RPBE on r2SCAN+rVV10 geometries gives isolated Zr atom on a suspended pristine 1H-MoS2 monolayer (remark: the same calculation in r2SCAN+rVV10 missed its lab check) a transition-state energy for penetration relative to the free atom of 0.38 eV.
RPBE-D3(0) on r2SCAN+rVV10 geometries predicts that one P atom on free-standing pristine monolayer h-BN (remark: r2SCAN+rVV10 missed the one such barrier measured; bonds of the sheet break open; the guest pulls one of the sheet's atoms from its place; partly strain, at r2SCAN+rVV10's lattice constant) has a transition-state energy for permeation relative to the free atom of 5.61 eV.
rev-vdW-DF2 on r2SCAN+rVV10 geometries gives one hafnium atom on an unsupported, defect-free monolayer of 1T-PtSe2 (remark: the same calculation in r2SCAN+rVV10 missed its lab check; may not be converged) a transition-state energy for penetration relative to the free atom of -6.17 eV.
HSE06+rVV10 on r2SCAN+rVV10 geometries gives one Ti atom on free-standing pristine monolayer 1H-WSe2, at 6% biaxial tension (remark: the same calculation in r2SCAN+rVV10 missed its lab check; may not be converged; the highest hop lies on one face, not in the crossing) a transition-state energy for penetration relative to the free atom of -1.75 eV.
HSE06-D3(BJ) on r2SCAN+rVV10 geometries predicts that one F atom on free-standing graphene with a single C vacancy (remark: r2SCAN+rVV10 missed the one such barrier measured; partly strain, at r2SCAN+rVV10's lattice constant) has a transition-state energy for permeation relative to the free atom of -1.59 eV and an energy relative to ½ F2 (at the transition state for passing through) of -0.83 eV.
r2SCAN+rVV10 gives one Cu atom on free-standing monolayer 1H-MoS2 with two neighbouring empty S columns (remark: this method missed its lab check) a transition-state energy for penetration relative to the free atom of -2.01 eV, an energy of the penetration transition state referenced to bulk Cu of 2.12 eV and a ΔETS for passing through the sheet (ref. adatom on pristine sheet) of -0.23 eV.
r2SCAN+rVV10 gives one lithium atom on an unsupported, defect-free monolayer of 1T-HfS2 (remark: this method missed its lab check; may not be converged) a transition-state energy for penetration relative to the free atom of 1.16 eV and an energy of the penetration transition state referenced to bulk Li of 2.78 eV.
r2SCAN+rVV10 predicts that one sulfur atom on suspended graphene containing a single carbon vacancy (remark: r2SCAN+rVV10 missed the one such barrier measured) has a transition-state energy for permeation relative to the free atom of -4.75 eV.